First-principles data

At the PBEsol on HSE06 geometries level, an yttrium–scandium defect pair (Y_Hf–Sc_Hf) in baddeleyite-type HfO2 (charge -1, spin 1/2, about C1 symmetry, nucleus: O with 3 Hf at 2.04 to 2.18 Å, 2.7 Å from the atom with the most spin) (remark: this charge is never the stable one) shows an isotropic ¹⁷O HFCC of -6.51 MHz, an anisotropic ¹⁷O hyperfine coupling constant b (A∥ = a + 2b) of -11.1 MHz and a Voronoi spin population of the atom of 0.071 electrons.